[r2SCAN] Ta2WGe6 (tantalum tungsten germanide) (C222, #21): interband ε2 (0.5 eV) = 49, interband ε2 (0.75 eV) = 46, interband ε2 (1 eV) = 34, interband ε2 (1.25 eV) = 20, interband ε2 (1.5 eV) = 18, interband ε2 (2 eV) = 32
[r2SCAN] intermetallic Sc3RuPt2 (P4/mmm, #123): mean Bader basin volume (Sc) = 10.0 Å³, mean Bader basin volume (Ru) = 23.2 Å³, mean Bader basin volume (Pt) = 24.8 Å³
[r2SCAN] BaSnF6 (R-3m): energy of formation = -3.36 eV per atom
[r2SCAN+U] Rb2KUF6 (rubidium potassium uranium fluoride) (P2_1/c, #14): energy of formation = -3.34 eV per atom
[r2SCAN+rVV10] BiAuS2 (Pm): electron mass (at 13° from c) = 0.24 m_e, electron mass (at 13° from the normal to the bc plane) = 0.30 m_e, electron mass (along b) = 0.45 m_e
[r2SCAN] intermetallic YRh4Zn3 (P4/mmm, #123): colour CIELAB (L*) = 77, colour CIELAB (a*) = 0.00, colour CIELAB (b*) = 2, colour CIELAB (C*) = 2
[r2SCAN] CoNi12Ge3 (cobalt nickel germanide) (P4/mmm, #123): calculated band gap = 0.00 eV
[r2SCAN+rVV10] Na3PuSb2Te6 (C2/m, #12): other spins edge below the valence band top = 0.20 eV, other spins edge above the conduction band bottom = 0.70 eV
[r2SCAN+U+rVV10] Tl3V2Cl7 (thallium vanadium chloride) (Cmmm, #65): mean electron mass = 0.67 electron masses
[r2SCAN] Eu4LuSn3S12 (europium lutetium tin sulfide) (Pmc2_1, #26): states at the Fermi level = 0.81 per eV per atom
[r2SCAN+U+rVV10] CsTl2MnBr6 (cesium thallium manganese bromide) (P2_1/c, #14): magnetisation = 0.14 T
[r2SCAN] Au2PdGa (P4/mmm): field gradient Vzz (Pd) = -6.19 ×10²¹ V/m², field gradient's asymmetry (Pd) = 0.00, quadrupole coupling size (Pd) = 98.7 MHz, highest NQR line (Pd) = 29.6 MHz, field gradient Vzz (Ga) = 1.42 ×10²¹ V/m², field gradient's asymmetry (Ga) = 0.00
[r2SCAN shifted to the HSE06 gap] Ba3Si4P6 (P21/m): refractive index at long wavelengths = 2.93, electronic permittivity = 8.58, refractive index at 589 nm = 3.33, birefringence at long wavelengths = 0.165, birefringence at 589 nm = 0.172, onset of direct absorption at 1 per μm = 1.98 eV
[r2SCAN+U] BaYCuCoO5 (P4/nmm, #129): bulk over shear modulus = 2.05, longitudinal sound speed = 6.00 km/s, transverse sound speed = 3.26 km/s, mean sound speed = 3.64 km/s, Debye temperature = 466 K, minimum lattice thermal conductivity = 1.3 W/(m K)
[r2SCAN] DyTl3 (Pm-3m): states at Fermi level with spin-orbit coupling = 0.55 per eV per atom
[r2SCAN] intermetallic Ir3InGa2 (P4/mmm, #123): colour CIELAB (L*) = 74, colour CIELAB (a*) = 0.00, colour CIELAB (b*) = 6, colour CIELAB (C*) = 6
[r2SCAN] Mg4RhPtSn2 (P-6m2): energy of formation = -0.55 eV per atom
[r2SCAN] intermetallic CaRhPtGa2 (P4/nmm, #129): permittivity at 633 nm (ε1) = -11, permittivity at 633 nm (ε2) = 21
[r2SCAN+rVV10] RbCu2TaTe4 (Ama2): electrons per atom (filled shells, Rb 4p) = 6.0, band centre from the valence band top (filled shells, Rb 4p) = -11.59 eV, electrons per atom (filled shells, Cu 3d) = 9.8, band centre from the valence band top (filled shells, Cu 3d) = -2.54 eV, electrons per atom (filled shells, Ta 5d) = 4.0, band centre from the valence band top (filled shells, Ta 5d) = -2.61 eV
[r2SCAN+rVV10] In2Te2Se (Cc, #9): electron mass (normal to the bc plane) = 0.15 m_e, electron mass (along b) = 0.16 m_e, electron mass (along c) = 0.17 m_e
[r2SCAN] Co3Ga3Ge (R-3m): energy of formation = -0.10 eV per atom
[r2SCAN+U] Na3Fe5O9 (sodium iron oxide) (C2/c, #15): distance to the next valence band of its spin = 0.12 eV
[r2SCAN] PbY2CdO6 (lead yttrium cadmium oxide) (R3, #146): electrons per atom (filled shells, Cd 4d) = 10, band centre from the valence band top (filled shells, Cd 4d) = -6.04 eV, electrons per atom (filled shells, O 2p) = 5.0, band centre from the valence band top (filled shells, O 2p) = -1.48 eV
[r2SCAN+rVV10] C11H8O4 (P-1, #2): energy of formation = -0.31 eV per atom
[r2SCAN] Y5ScP6 (C2/m): colour CIELAB (L*) = 67, colour CIELAB (a*) = 1, colour CIELAB (b*) = 1, colour CIELAB (C*) = 1
[r2SCAN] intermetallic Ce5Ru3Al2 (R3, #146): electrons per atom (filled shells, Ce 5d) = 2.3, band centre from the Fermi level (filled shells, Ce 5d) = -2.14 eV, electrons per atom (filled shells, Ce 4f) = 1.1, band centre from the Fermi level (filled shells, Ce 4f) = -0.76 eV, electrons per atom (filled shells, Ru 4d) = 7.3, band centre from the Fermi level (filled shells, Ru 4d) = -2.50 eV
[HSE06] CsSb2 (cesium antimonide) (C2/m, #12): calculated band gap = 1.13 eV
[r2SCAN] intermetallic Y3MnCo8 (R3m, #160): resistivity times mean free path along worst axis = 25.7 ×10⁻¹⁶ Ω m², spin polarisation of current = 39 %
[r2SCAN] intermetallic La4RuPd (C2/c, #15): quadrupole coupling size (Pd) = 196 MHz, highest NQR line (Pd) = 56.9 MHz
[r2SCAN] Pt7InBi2P2 (I4/mmm): shear modulus = 53.3 GPa, Young's modulus = 143 GPa, Poisson ratio = 0.34, density = 14.2 g/cm³, hydrostatic bulk modulus = 150 GPa, universal anisotropy index = 0.88
[r2SCAN] copper(I) sulfide (P4_32_12, #96): shear modulus = 32.2 GPa, Young's modulus = 87.5 GPa, Poisson ratio = 0.36, density = 6.05 g/cm³, hydrostatic bulk modulus = 102 GPa, universal anisotropy index = 0.29 [observed: density = 5.93 g/cm³ (tetragonal, quenched high-pressure form, specific gravity)]
[r2SCAN+rVV10] K3Na3CdBr8 (potassium sodium cadmium bromide) (R-3m, #166): energy above hull = 22 meV/atom, cohesive energy = 3.00 eV/atom, density = 3.32 g/cm³